Simulation summary

Calculations on Fe2CrO4 in P4122 with r²SCAN+U yield an overpotential of oxygen evolution of 1.00 V, a free energy of the step from OH to O of 1.98 eV and a free energy of adsorbed OH of -0.32 eV.
With the study of adsorption in HSE06 (starting from r²SCAN's structures), we obtain for the (100) surface of ScGaO3 in C2/m an adsorption energy of H by HSE06 of 2.16 eV.
With r²SCAN, we obtain for the (100) surface of Sc3ThHfCN4 in C2/m a work function of 1.66 eV.
Calculations on RhTiCl7 in No. 48 with r²SCAN+U yield a bulk modulus of 14 GPa.